Within DFT (r2SCAN), Co₄PtNi (P6/mmm) (pressure: 9 GPa) is found to have a lattice parameter a of 3.990 Å, a c-axis lattice parameter of 4.928 Å, a calculated density of 11.96 g/cm3, a mean nearest-neighbour distance of 2.357 Å, a min. Co–1NN distance of 2.304 Å and a longest Co bond length in the first coordination shell of 2.637 Å.